According to r2SCAN+SOC, Si_C (next to 3 Ta and 3 V) in HfTaVC2 (R3m, No. 160) (substitution level 1/14) (remark: doubtful: it includes the strain energy of another functional's geometry) has a substitution energy of 3.1 eV.